[HSE06] HfAgCuIn(110) (F-43m), film thickness 6.9 Å: computed energy gap = 0.00 eV
[OFR2] In2ScAgPd2 (I4mm): density of states N(E) averaged over approximately E_F ± 0.4 eV = 0.341 states/eV per atom
[HSE06] ordered Mg0.5Hg0.25Zn0.25Se (I-4): effective mass of electrons = 0.16 m_0
[SevenNet-l3i5+D3(BJ) (machine-learned potential)] Mg2Cu4Si2S2SbTe5 (P1), middle dopant pair: pair interaction energy (negative = attractive) = 0.123 eV